[DFT (PBEsol)] yttrium gold silicide YAu₂Si₂ [I4/mmm], +2.25% shear strain between [110] and [001]: minimum optical phonon frequency ω_min at the Γ point (imaginary modes negative) = 52.41 cm-1
[r2SCAN meta-GGA] potassium palladium hydride K₂PdH₆ [Fm3̄m], on the lattice of Rb2PdH6: static relative permittivity = 7.0
[HSE06 hybrid DFT] Na₂YSbS₄ [P2/m]: calculated smallest direct gap = 2.290 eV
[rSCAN] Sn3Ge3Pb2 [R3m] (remark: doubtful: it includes the strain energy of another functional's geometry): ΔEf = 0.13 eV per atom
[DFT-LDA] niobium tantalum carbide NbTa₂C₂ [R3̄m]: electronic density of states near the Fermi level (within about 0.2 eV) = 0.321 states/eV per atom
[HSE06 hybrid DFT] NiAs-type TiAs: calculated bandgap = 0.00 eV
[r2SCAN meta-GGA] yttrium platinum phosphide YPt₃P [P4mm], -2% biaxial strain in the (001) plane: a-axis length = 3.897 angstrom, lattice constant c = 5.576 angstrom, crystallographic density Dx = 13.82 g/cm3, mean nearest-neighbor separation = 2.422 angstrom, smallest first-neighbour distance of platinum = 2.246 angstrom, maximum distance from Pt to its first-shell neighbors = 2.355 angstrom
[DFT (PBEsol)] Ir-Rh compound IrRh [P4/mmm]: e-ph resistivity at 300 K (I ∥ ab) = 4.859 micro-ohm cm, phonon-limited resistivity along the c axis at 300 K = 4.940 micro-ohm cm, electron-phonon coupling strength λ = 0.396, electronic mean free path ℓ at 300 K = 7.939 nm